Compound & Space group & Theory & CIELAB lightness & CIE 1976 a* coordinate & b* (CIELAB color) & C* \\
\hline
Y2NiSi & P21/m & r²SCAN & 77 & -4 & 7 & 8 \\
CaPtP2 & P2/m & r²SCAN & 70 & 1 & 1 & 1 \\
YMg2Pt & Cmcm & r²SCAN & 82 & -1 & 5 & 5 \\
tetragonal EuRuB & P4/nmm, No. 129 & r²SCAN+rVV10 & 63 & -3 & -4 & 5 \\
monoclinic Sc$_{5}$Cu$_{2}$Ga$_{5}$ & C2/m, No. 12 & r²SCAN & 78 & 0.00 & 0.00 & 1 \\
orthorhombic Y$_{3}$MgRhIr$_{2}$In$_{2}$ & Amm2, No. 38 & r²SCAN & 77 & 0.00 & -1 & 1 \\
orthorhombic V$_{6}$Mo$_{5}$Ge & Immm, No. 71 & r²SCAN & 81 & 3 & 1 & 3 \\
tetragonal Sc$_{3}$NbCo$_{4}$ & I4/mmm, No. 139 & r²SCAN & 77 & -2 & -2 & 3 \\
Ag6Ga2Al & P-1 & r²SCAN & 89 & 0.00 & 1 & 1 \\
monoclinic ordered ZnIn$_{1.5}$Ga$_{3.5}$ & P2/m, No. 10 & r²SCAN & 93 & 0.00 & 0.00 & 0.00 \\
tetragonal CaRhPN & P4/nmm, No. 129 & r²SCAN & 57 & -6 & -4 & 7 \\
orthorhombic Tl$_{4}$SeS$_{2}$ & Cmcm, No. 63 & r²SCAN+rVV10 & 64 & 3 & 2 & 3 \\
tetragonal Sr$_{2}$FeTcO$_{6}$ & I4/m, No. 87 & r²SCAN+U & 45 & 1 & -9 & 9 \\
orthorhombic HfIrGe & Pnma, No. 62 & r²SCAN & 76 & 1 & 5 & 5 \\
orthorhombic Hf$_{4}$AlN$_{2}$ & Cmcm, No. 63 & r²SCAN & 74 & 3 & 1 & 4 \\
Ba4Pd3Si & Pmm2 & r²SCAN & 71 & 0.00 & 2 & 2 \\
orthorhombic Y$_{3}$Sc$_{2}$Rh$_{3}$ & Cmcm, No. 63 & r²SCAN & 75 & 3 & 0.00 & 3 \\
Cu6Au8Ga & R-3 & r²SCAN & 85 & 4 & 9 & 10 \\
orthorhombic SrIrAl$_{4}$ & Pmma, No. 51 & r²SCAN & 79 & -3 & -1 & 3 \\
Rh4Pt2Sn2B & I4/mmm & r²SCAN & 83 & -1 & 4 & 4 \\
La2PtAs & Cmcm & r²SCAN+rVV10 & 71 & 1 & 1 & 2 \\
tetragonal NbWMo$_{6}$ & P4/mmm, No. 123 & r²SCAN & 81 & 1 & -1 & 1 \\
cubic Y$_{8}$CuSe$_{7}$ & Fm$\bar{3}$m, No. 225 & r²SCAN & 62 & 15 & 17 & 22 \\
monoclinic ordered Mg$_{0.5}$Zn$_{2.5}$Au$_{2}$ & C2/m, No. 12 & r²SCAN & 90 & 1 & -1 & 1 \\
rhombohedral Ti$_{2}$CN & R$\bar{3}$m, No. 166 & r²SCAN & 61 & 1 & -8 & 8 \\
orthorhombic TaNb$_{2}$Pt$_{3}$ & Pmma, No. 51 & r²SCAN & 83 & -2 & 7 & 7 \\
orthorhombic LaCu$_{3}$Ge & Cmcm, No. 63 & r²SCAN & 77 & 7 & 9 & 12 \\
hexagonal La$_{2}$Pd$_{3}$Ag$_{6}$ & P$\bar{6}$2m, No. 189 & r²SCAN & 75 & 5 & 1 & 5 \\
tetragonal Ta$_{2}$Sn & I4/mmm, No. 139 & r²SCAN & 77 & 0.00 & 2 & 2 \\
rhombohedral Ca$_{3}$Pd$_{7}$Cu$_{2}$ & R$\bar{3}$m, No. 166 & r²SCAN & 82 & 0.00 & 7 & 7 \\
cubic UNi$_{4}$In & F$\bar{4}$3m, No. 216 & r²SCAN & 77 & -1 & -1 & 2 \\
tetragonal GdTiGe & P4/nmm, No. 129 & r²SCAN & 73 & -1 & -1 & 1 \\